a free-standing (001) film of 6 cation layers cut from monoclinic (P21/c) HfO2 (2×1 cell, bare, doped with 1 Ca for Hf and 1 O vacancy per 53 Å² cell, dopants in the middle layers) was studied in one-shot HSE06 on r2SCAN+rVV10 orbitals and geometries (remark: not checked against measurements; the k-mesh can miss a band edge), where its surface ionization potential on the side where the vacuum level lies higher equals 8.18 eV, its ionisation energy I measured to the lower of the slab's two vacuum levels equals 7.90 eV, its depth of the conduction band minimum below the higher of the two surface vacuum levels equals 3.23 eV, its E_vac − E_CBM on the side where the vacuum level is lower equals 2.95 eV and its calculated E_gap (counting any surface states) equals 5.0 eV.
The reaction Zn-O + NH3 → Zn-NH2 + H-O of one molecule with one Zn-O bond in amorphous ZnSnO3 (at one 1.91 Å bond picked as typical, with the attacked Zn bonded to 4 O, and the leaving O to 2 Zn and 1 Sn at angles of 103° and 117° to the bond) was studied in r2SCAN on r2SCAN+rVV10 geometries (remark: barely checked against measurements; a learned potential made the glass; other bonds change too; probably about 0.2 eV too low, to judge by coupled cluster on molecules; the search is unsure in glasses with a metal; includes a lasting rearrangement of the glass), where its relative TS energy ΔE_TS (w.r.t. the gas-phase reactant and guest-free glass) equals 1.87 eV.
the Si-N bond-breaking step in wet etching of SiCN (modeled by the SiF3-NHSi(CH3)3 cluster) by liquid water (+3 explicit H2O, pure H2O, associative) was studied in LC-ωPBE-D3(BJ)/SMD//B3LYP-D4 (remark: this method missed its lab check; no saddle was found, so a constrained structure stands in for it), where its G(TS4) − G(separated reactants) for Si-N cleavage at 25 °C equals 9.6 kJ/mol.
Within RPBE//r2SCAN+rVV10, the reaction HBr(g) → Br(surface) + 1/2 H2(g) on rearranged form of bare C54-TiSi2(001), after adsorbing 5.1 Br per nm² (1.57 nm² supercell) (remark: not checked against measurements; a rebuilt layer, which a real surface needn't reach) is found to have a mean energy change of the reaction on going from zero to this coverage of -1.49 eV.
A Zn atom (bonded to 4 O; 2.24 Å from the defect) at interstitial H (charge -1; as a hydroxyl; nearest metals Zn at 2.2 Å, Zn at 2.2 Å, Zn at 2.6 Å, In at 2.7 Å and In at 2.9 Å) in amorphous In-Zn-O with In:Zn = 1:2 was studied in r²SCAN (remark: such values missed their lab check; a learned potential made the glass; it may ionize in a larger cell; metals trap two of the electrons, and in HSE06 such forms are almost never as stable as charge +1), where its C_Q(⁶⁷Zn) equals 21.8 MHz and its EFG asymmetry parameter η equals 0.22.
Within r2SCAN+rVV10//rev-vdW-DF2, the reaction HCHO* → CH2* + O* on Ru(0001) precovered with 2.5 acac per nm² (1.59 nm² cell, acac: acetylacetonate) (remark: the same calculation in rev-vdW-DF2 missed its lab check on clean surfaces' barriers; the barrier may be too high, as the path starts above the reactants' lowest state) is found to have an activation energy from the adsorbed reactant of 0.96 eV and a reverse activation energy relative to the separately adsorbed products of 2.06 eV.
Within r2SCAN+rVV10, the band of the bend of CH bonded to two C and Ru (mixed with the C-C stretch of CH bonded to two C and Ru; the 3rd highest in wavenumber of 5 such; 2 modes per cell) at the reacting site before the step O-Ru(C5H5)* + HCOOH → O-Ru(O2CH)* + CpH (earlier: RuCp2 binds at O-H and loses Cp as CpH) on α-cristobalite SiO2(101) with a single-silanol density of 4.9 nm⁻² (1.6 nm² surface cell) is found to have a weight of the assigned motion in the band of 78 %.
Within BEEF-vdW on rev-vdW-DF2 geometries, an ordered monolayer of the phosphonic acid C10H6F17O3P (R-PO(OH)2 → RPO3H* + ½ H2, R = 1H,1H,2H,2H-perfluorodecyl) on bare WC(0001), ending in W (remark: not checked against measurements; a small difference, which magnifies errors) is found to have a differential reaction energy per molecule from 2.28 to 2.73 molecules/nm² (negative = favorable) of -4.2 eV and a differential reaction energy per molecule from 2.73 to 3.42 molecules/nm² (negative = favorable) of -3.4 eV.